formula  space group  functional  formation enthalpy [eV/atom]
Au1 Pt6 Sb1  Fm-3m  vdW-DF-C09  -0.06